Computed values

Crystal, Space group, Case, measured, Method, Remark, ω_max(Γ) [cm⁻¹]
trigonal AgRhS2, "P-3m1, trigonal", cell parameters taken from NaRhS2, -, r2SCAN+D3(BJ)-ATM, without LO-TO splitting, 304
rhombohedral Ca2PI, "R3m, rhombohedral", -, -, PBEsol, without LO-TO splitting, 259
monoclinic Cs2Al2P2S, "C2/m, monoclinic", -, -, PBEsol, without LO-TO splitting, 432
WC-type MoN, P-6m2, -, -, HSE06, without LO-TO splitting, 523
Cd2Sn2SSe2Te, Pmm2, on the lattice of Sn2Pb2SSe2Te, -, PBEsol, without LO-TO splitting, 194
Z phase (TaCrN), -, biaxially strained by +0.5% in the (100) plane, -, HISS, without LO-TO splitting, 628
Y2ZnGeN4, I-4, -, -, PBEsol, without LO-TO splitting, 665
monoclinic ordered GeS1.5Se0.5, "Pm, monoclinic", -, -, r2SCAN+rVV10, without LO-TO splitting, 380
tetragonal Ti2RuZn, "P4/mmm, tetragonal", "ε_[001] = -2%, uniaxial", -, PBEsol, without LO-TO splitting, 314
orthorhombic GeO2, "Pna21, orthorhombic", -, "GeO2 (rutile, P42/mnm): highest zone-centre phonon = 870 cm⁻¹ (B2g Raman)", PBEsol, without LO-TO splitting, 911
rutile SnO2, "P42/mnm, tetragonal", biaxially strained by -3% in the (110) plane, "unstrained SnO2 (rutile, P42/mnm): highest zone-centre phonon = 776 cm⁻¹ (B2g Raman)", PBEsol, without LO-TO splitting, 809
trigonal HfZrTi2S8, "P3m1, trigonal", -, -, MACE-MPA-0+D3(BJ) (machine-learned potential), without LO-TO splitting, 347
hexagonal Sc4InGaC2, "P-6m2, hexagonal", -, -, PBEsol, without LO-TO splitting, 537
orthorhombic MoNi, "Pmma, orthorhombic", -, -, PET-OMAD-S (machine-learned potential), without LO-TO splitting, 250
BaLaAl2O6, Fm-3m, -, -, SevenNet-l3i5 (machine-learned potential), without LO-TO splitting, 690
rhombohedral Sc2SbTe, "R-3m, rhombohedral", -, -, LDA, without LO-TO splitting, 231
orthorhombic In2Al2N3As, "Cmm2, orthorhombic", -, -, PBEsol, without LO-TO splitting, 608
Mn2CoIn, F-43m, -1% biaxial strain in the (111) plane, -, PBEsol, not the ground state; without LO-TO splitting, 264
orthorhombic MgZr3N, "Pmmm, orthorhombic", "ε_[100] = -3.6%, uniaxial", -, PET-OMAD-S (machine-learned potential), without LO-TO splitting, 607
CaBi2HfO6, R3, -2.4% biaxial strain in the (0001) plane, -, HSE06, without LO-TO splitting, 679
hexagonal VSe, "P63/mmc, hexagonal", biaxially strained by -2.4% in the (0001) plane, -, HSE06, not the ground state; without LO-TO splitting, 265
monoclinic YClBr2, "C2/m, monoclinic", "(001)-plane biaxial strain: +2.25%, cell clamped out of plane", -, PET-MAD-S 1.6+D3(BJ) (machine-learned potential), without LO-TO splitting, 259
rhombohedral Pb4MgS5, "R-3m, rhombohedral", pressurized to 1 GPa, -, HISS, without LO-TO splitting, 301
trigonal In4Al2AsSb5, "P3m1, trigonal", "(0001)-plane biaxial strain: +2%, cell clamped out of plane", -, r2SCAN, without LO-TO splitting, 308